Computed values

Within r2SCAN ΔSCF on r2SCAN+rVV10 geometries, a surface Cu atom (bonded to 11 Cu, and to Mo of the adsorbate; 1.1 Å below the adsorbate-free surface's top heavy atom) beside the adsorbed product of the step MoCl5 → MoCl4* + Cl* on uncovered (110) face of copper (coverage 0.93 per nm²) (remark: its lab check passed, but had no case like this; the product may have lower forms) is found to have a core-level Cu 2p3/2 binding energy (from the Fermi level, calibrated to one measured line) of 932.71 eV, a core-level Cu 2p3/2 binding-energy shift (relative to the substrate's own line) of -0.10 eV, an initial-state part of the Cu 2p3/2 shift (relative to the substrate's own line) of -0.01 eV and a final-state (screening) part of the Cu 2p3/2 shift (relative to the substrate's own line) of -0.09 eV.